Computed values

We ran DFT-PBEsol on rhombohedral MgCdSSe in R3m (remark: without LO-TO splitting) and found that its maximum zone-center phonon frequency (no LO-TO splitting) is 309 cm⁻¹.
When tetragonal ordered SrS$_{0.2}$Se$_{0.8}$ in I4/mmm (P = 2 GPa) is calculated with DD-r²SCANH, the theoretical E$_{gap}$ is 3.78 eV.
When SrNb2Se6 in C2/m is calculated with DFT (r2SCAN) (remark: doubtful), the effective mass of electrons is 1.11 m_e.
We ran DFT-PBEsol on TlSe-type InGaTe2 in I4/mcm (at 1 GPa) and found that its atomic volume is 27.6 Å^3/atom.
We ran PBEsol+SOC on LiRh2Ga in Fm-3m and found that its DOS within ~0.2 eV of E$_F$ is 0.772 states/eV per atom and its ⟨v$_F$⟩ is 4.912 10⁵ m/s.
When monoclinic Na$_3$YP$_2$O$_8$ in C2/m is calculated with DFT-PBEsol, the effective mass of electrons is 0.49 m_e.
When tetragonal Sc$_3$Ir$_2$Ag in P4/mmm is calculated with DFT-PBEsol (remark: without LO-TO splitting), the maximum zone-center phonon frequency (no LO-TO splitting) is 318 cm⁻¹.
When monoclinic ScSbSe$_3$ in P2$_1$/m (uniaxial [100] strain of -2%) is calculated with rVV10, the strain energy per atom is 2.314 meV atom⁻¹ and the σ (uniaxial, tension positive) is -1.371 GPa.
When trigonal GaWCN in P3m1 is calculated with DFT-PBEsol, the mean ρ$_0$ × λ over crystal directions is 21.33 10⁻¹⁶ Ω m², the basal-plane ρλ is 20.39 10⁻¹⁶ Ω m², the ρλ along the c-axis is 23.48 10⁻¹⁶ Ω m², the ν$_H$ is 0.358, the longitudinal acoustic velocity (polycrystalline average) is 5.591 km s⁻¹ and the aggregate shear-wave velocity V$_S$ is 2.632 km s⁻¹.
When AlSb in F-43m (+1% uniaxial strain along [110]) is calculated with DFT-PBEsol, the strain energy per atom is 0.690 meV atom⁻¹ and the σ (uniaxial, tension positive) is 0.763 GPa.
When trigonal AlBP$_2$ in P3m1 (uniaxial [1-100] strain of +1.5%, laterally clamped) is calculated with MS1, the strain energy per atom is 2.261 meV atom⁻¹ and the σ (uniaxial, tension positive) is 3.052 GPa.
When hexagonal GaAs in P6$_3$/mmc is calculated with HLE17, the DOS within ~0.2 eV of E$_F$ is 0.445 states/eV per atom and the ⟨v$_F$⟩ is 7.787 10⁵ m/s.